When Mo1 Ni1 Pt1 Ta1 [Pmmm] is calculated with DFT (PBEsol), the ΔEf is -0.34 eV/atom.

We ran PET-OMat-S (machine-learned potential) on WRu [Pmma] (on the lattice of WPt) (remark: without LO-TO splitting) and found that its highest optical phonon frequency at Γ is 182 cm⁻¹.

We ran PBEsol+SOC on CrSi2-type TaGe₂ (remark: doubtful: it includes the strain energy of another functional's geometry) and found that its ΔEf is -0.31 eV/atom.

When Cd4Al2PNO4 [Cm] is calculated with DFT (PBEsol), the polycrystalline shear modulus in the Voigt-Reuss-Hill approximation is 28.72 GPa, the aggregate Young's modulus Y (VRH) is 79.10 GPa, the highest phonon frequency at q = 0 for the cell used in the calculation is 727.6 cm⁻¹, the excess enthalpy over a mechanical mixture of Cmc21 Cd₂AlNO₂ and Cmc21 Cd₂AlPO₂ is 31.05 meV atom⁻¹, the Poisson's ratio (Hill) is 0.377 and the longitudinal sound velocity vl (polycrystalline) is 5.110 km s⁻¹.